DFT results

HSE06 on r2SCAN geometries run on low-density a-InGaZnO₄ model with ρ = 5.24 g·cm⁻³, Zn atom (bonded to 4 O; 3.62 Å from the defect) at an O vacancy holding one H (charge -1; as H on metal; the missing O was bonded to 2 Ga and 1 Zn; nearest metals Ga at 1.8 Å, Zn at 2.0 Å, Ga at 2.8 Å, Zn at 3.1 Å and Zn at 3.6 Å) (remark: such values missed their lab check; a learned potential made the glass; it may ionize in a larger cell; metals trap two of the electrons, and in HSE06 such forms are almost never as stable as charge +1) finished: ⁶⁷Zn quadrupole coupling constant (C_Q) = 31.2 MHz
PBEsol ΔSCF on r2SCAN+rVV10 geometries run on α-cristobalite SiO₂(101) surface with 4.9 single silanol groups per nm², V atom (in C6H14O3V; bonded to 3 O, and to O of the surface) of the adsorbed product of the step O-H* + VO(OiPr)3 → O-VO(OiPr)2* + iPrOH, surface concentration Γ = 0.61 nm⁻² (remark: its lab check passed, but had no case like this; its calibration, in a metal, may not carry over; the product may have lower forms; less sure for a transition metal in a compound) finished: V 2p3/2 core-level binding energy (CLBE, from the surface's pre-adsorption vacuum level, aligned to one measured peak) = 522.49 eV
optB88-vdW//rev-vdW-DF2 run on CH₂NH₂/Mo(111) (remark: the same calculation in rev-vdW-DF2 missed its lab check) finished: formation energy w.r.t. CH₄(g) + NH₃(g) + H₂(g) = 0.05 eV
ωB97M-V//r2SCAN+rVV10 with a CCSD(T) cluster correction run on Cl-terminated Si(001)-(2×1) under +3.0% in-plane strain, reaction GeH4(g) + Cl* → H* + GeH3Cl(g) (exchange with a surface group; the two bonds swap partners) at a surface Si atom, slab model with a 2.51 nm² lateral cell (remark: not checked against measurements) finished: activation barrier relative to the adsorbed state = 1.62 eV, ETS − E(separated reactants) = 1.48 eV, Eb,rev referenced to the adsorbed products = 1.53 eV, overall barrier height, largest energy difference between any state and a later, higher one, counting desorption = 1.62 eV